[harmonic transition-state theory on rev-vdW-DF2] reaction Ru(EtCp)* + O* → Ru(cyclo[C(CHCH3)CHCHCHCH])* + OH* on Ru(10-11) (remark: this method missed its lab check on barriers; an adsorbate's ring lies on the surface, and has nearly left its metal; the barrier may be too low, as DFT didn't follow the whole path): log10 of the reverse rate constant in s⁻¹ at 300 °C, per site at unit coverages = 2.2
[harmonic transition-state theory on r²SCAN+rVV10//rev-vdW-DF2] the reaction N2O* → N2* + O* on Mo(110) precovered with 2.7 CH2CHCH2 per nm², 1.12 nm² cell (remark: the same calculation in rev-vdW-DF2 missed its lab check on clean surfaces' barriers): log10 of the reverse rate constant in s⁻¹ at 300 °C, per site at unit coverages = -16.4, log10 of the reactive sticking probability at 300 °C, assuming no blocking by the layer = 0.0